* surface reaction between MoOCl₃* and AlH₂* giving AlH₂Cl* and MoOCl₂* on molybdenum (110): RPBE//rev-vdW-DF2 (remark: this method puts whole depositions too far uphill) surface reaction energy ΔE, each adsorbate in its own cell -0.64 eV
* rutile-phase TiO₂ containing 2 Al in place of Ti and 2 Cl in place of O per 8 formula units, space group Cm, lowest-energy configuration sampled, fully relaxed at zero pressure: DFT-PBEsol (remark: not checked against measurements) ω_min of the optical phonons at Γ (24-atom cell, nonanalytic term excluded) 96 1/cm, highest Γ-point optical phonon frequency (24-atom cell, without LO-TO splitting) 822 1/cm
* NO adsorbed on α-cristobalite SiO2(101) with 2.4 OSiMe3 and 2.4 OH per nm², coverage 0.61 per nm², intact: r²SCAN+rVV10 (remark: one of several forms of this termination; at best metastable, as a reacted form is lower in r2SCAN+rVV10) minimum H-bond length, surface O-H···N (H···acceptor distance) 2.34 Å, maximum adsorption-induced N–O bond length change -0.001 Å
* α-alumina, ruthenium-for-aluminum substitution, net magnetization 0 μB (q = -1), 1 μB (q = -2): DD-r²SCAN (remark: one charge is never the lowest (negative U); the carrier changes its orbital on the way; from an extrapolated curve; such barriers missed their lab check, and real ones can be far lower) electron capture barrier E_b (classical, CCD, initial charge state q = -1) 0.03 eV
* gas-phase dissociative ionization e⁻ + Mo(NtBu)(NH2) → Mo(NtBu) + NH2⁺ + 2 e⁻: r²SCAN-D4//ωB97X-D3(BJ) (remark: not checked against measurements; a ground state's spin is unsure) thermodynamic energy threshold E_thr at 0 K 15.38 eV
* amorphous-phase InGaZnO₄, O atom (neighbours Zn at 1.94 Å (which has 4 O), Zn at 1.98 Å (4 O), Zn at 2.02 Å (5 O), Zn at 2.06 Å (4 O); 3.24 Å from the defect) at an O vacancy holding one H (charge -1; as H on metal; the missing O was bonded to 2 Ga and 1 Zn; nearest metals Ga at 1.9 Å, Zn at 2.5 Å, Ga at 2.9 Å, Ga at 3.1 Å and In at 3.6 Å): r²SCAN ΔSCF (remark: not checked against measurements; a learned potential made the glass; metals trap two of the electrons, and in HSE06 such forms are almost never as stable as charge +1; includes a lasting rearrangement of the glass; without the cell's charged background, about 0.2 eV higher per unit of positive charge) O 1s core-level binding energy shift relative to the O average in the defect-free film -0.75 eV
* freestanding (110)-oriented HfO₂ thin film 12 cation layers thick, cut from the ferroelectric orthorhombic Pca2_1 phase, polar axis: c, adsorbates: none: r²SCAN+rVV10 (remark: not checked against measurements) average cation Bader charge in cation layer 1 from the surface (averaged over both surfaces) 2.57 e, average cation Bader charge in cation layer 2 from the surface (averaged over both surfaces) 2.65 e, average cation Bader charge in cation layer 3 from the surface (averaged over both surfaces) 2.66 e, average cation Bader charge in cation layer 4 from the surface (averaged over both surfaces) 2.66 e, average cation Bader charge in cation layer 5 from the surface (averaged over both surfaces) 2.66 e, average cation Bader charge in cation layer 6 from the surface (averaged over both surfaces) 2.66 e
* V_O defect in the interface region of a-Al₂O₃ on a-SiO₂, 0.5 Å into the amorphous SiO2 from interface 1, total charge +1, reaction: H in the O vacancy → the vacancy + H on a nearby anion: DFT-r2SCAN (remark: one path at one site in one model; more than one step, with one saddle converged; the products have a lower arrangement; only H's modes are counted; not checked against measurements) forward-barrier shift from zero-point motion with hydrogen -0.055 eV, ZPE(TS) − ZPE(initial state), D isotope -0.039 eV, ΔZPE‡_rev (H) -0.146 eV, zero-point energy correction to the reverse barrier for deuterium -0.103 eV, zero-point vibrational energy (ZPVE) correction to the energy of reaction, with H 0.091 eV, ZPE correction to ΔE_rxn with D in place of H 0.065 eV